Simulation summary

[r2SCAN+rVV10] BaInGeF (P4/nmm): formation energy = -1.87 eV/atom
[PBEsol] La3Mg3Ni2Zn(10-11) slab (P-62m, hexagonal), NM calculation: surface energy = 0.98 J/m2
[r2SCAN] η2-CuAl (C2/m): formation energy = -0.24 eV/atom; vs measured: formation enthalpy -39.9 kJ/mol, or -0.207 eV/atom (η2)
[an optimally tuned hybrid (PBE-based)] Zn2GaSbN4 (Pmn21): tuned share of exact exchange at short range = 19.7 %, spread of the Wannier function that it's tuned on = 1.48 Å²
[r2SCAN] Dy2Ni4H (Imm2, orthorhombic) (remark: 4f moments left out): net magnetic moment = 0.00 μB/atom
[r2SCAN+rVV10] Sb6As8Te21 (P31c, trigonal): formation energy = -0.03 eV/atom
[PET-MAD, on structures that it relaxed and DFT didn't] Sr32O31(001) slab (P2/m, monoclinic) (remark: on the first side of (001), next to Sr): barrier to splitting gaseous CH4 by a learned potential, which relaxed the structures = 0.93 eV, barrier to splitting adsorbed CH4 by a learned potential, which relaxed the structures = 1.03 eV, transition-state energy for splitting CH4 by a learned potential, which relaxed the structures = 0.93 eV, energy of CH4's fragments side by side by a learned potential, which relaxed the structures = -0.99 eV
[DD-r2SCANH with spin-orbit coupling] YCuTh2O5Se (P4/nmm, tetragonal): excess of the least direct gap over the band gap by DD-r2SCANH = 0.00 eV
[r2SCAN] Zr19O4N17 (R3m, rhombohedral) (remark: the magnetic order is undecided): largest atomic moment = 0.15 μB, magnetisation = 0.01 T, size of the spin polarisation at Fermi level = 30 %
[r2SCAN] NiGa16TiSn6O40 (P1), (10-1) surface, no spin: surface energy = 1.02 J/m2
[r2SCAN] LiRuO3 (C2/c, monoclinic): shear modulus = 33 GPa, Young's modulus = 89 GPa
[r2SCAN] Sr6YAl(BO3)6 (R-3, rhombohedral): volume = 12.1 Å³/atom
[HSE06] NaGdMg2(BF4)8 (C2/m): calculated band gap = 8.23 eV
[PBEsol] Nb6AlBi (P4/mmm, tetragonal): net magnetic moment = 0.00 μB/atom
[r2SCAN+rVV10] VMo2N5(023) slab (Cmcm, orthorhombic): surface energy = 0.83 J/m2
[BEEF-vdW, on RPBE's structures] pyrite-type rhodium diselenide(100) slab (Pa-3, cubic), slab: large: adsorption energy of O by BEEF-vdW = 1.86 eV, adsorption energy of OOH by BEEF-vdW = 3.52 eV, adsorption energy of O less that of OOH by BEEF-vdW = -1.66 eV
[r2SCAN+D4] Hf4TiPo2 (I4/mmm), (001) surface: work function = 3.67 eV
[r2SCAN] TaMoSi2N5 (R3m, rhombohedral): formation energy = -1.08 eV/atom
[r2SCAN] PdIn (P2_13, cubic): density = 10.28 g/cm³, energy above competing phases = 0 meV/atom, cohesive energy = 3.82 eV/atom, states at Fermi level = 0.32 per eV per atom
[r2SCAN+rVV10] Rb6PtTe2(051) slab (Immm, orthorhombic): surface energy = 0.23 J/m2
[G₀W₀@r2SCAN] RbIrSe2 (R-3m, rhombohedral), start: r²SCAN: least direct gap by G0W0 from r2SCAN = 2.00 eV, excess of the least direct gap over the band gap by G0W0 from r2SCAN = 0.19 eV
[r2SCAN] CeUSb2 (P-3m1, trigonal): density = 7.65 g/cm³, energy above competing phases = 141 meV/atom, cohesive energy = 4.57 eV/atom, states at Fermi level = 0.32 per eV per atom
[r2SCAN] Sc4O4N (R-3m): formation energy = -3.27 eV/atom
[r2SCAN+U+rVV10] nickel(II) niobate (NiNb2O6) (P4_2/mnm, tetragonal): density = 5.59 g/cm³, energy above competing phases = 32 meV/atom
[r2SCAN] ScRh3Au2 (P-3m1, trigonal): formation energy = -0.41 eV/atom
[r2SCAN+U] NiPtO3(11-20) slab (R3c, rhombohedral), on: cation (remark: with the H2O split): adsorption energy of H2O on a metal or metalloid ion = -2.55 eV, adsorption energy of H2O on a metal or metalloid ion less that of NH3 = -0.07 eV
[r2SCAN] Y2GeSi (P21/m): volume = 22.2 Å³/atom
[r2SCAN+U] Mg8ZnMo15O32 (Cm, monoclinic): shear modulus = 45 GPa, Young's modulus = 124 GPa
[r2SCAN+rVV10] GdIn23As8Se24 (Cm, monoclinic) (remark: the magnetic order is undecided): largest atomic moment = 6.98 μB, magnetisation = 0.05 T, lead of parallel spins over the best other order = 0.0 meV per magnetic atom
[r2SCAN] Co6InSnC2 (Fm-3m, cubic): largest atomic moment = 1.04 μB, magnetisation = 0.64 T, size of the spin polarisation at Fermi level = 18 %, lead of parallel spins over the best other order = 39 meV per magnetic atom
[r2SCAN] Hf5As4(10-10) slab (P6_3/mcm, hexagonal): surface energy = 1.20 J/m2
[r2SCAN+rVV10] Ba2Sr6YbS9 (P-31m, trigonal): volume = 27.8 Å³/atom